{"compound": "Cu2Al3", "space_group": "P-3m1", "system": "Co substituting for Cu, 1 in 12", "method": "GGA-PBEsol", "remark": "doubtful", "ΔE_sub [eV]": -1.63}
{"compound": "Ba5La3S8", "space_group": "R-3m", "system": "Cl substituting for S (next to 4 Ba and 2 La), 1 in 16", "method": "BLYP", "density of states within about 0.4 eV of the Fermi energy [states/eV per atom]": 0.415}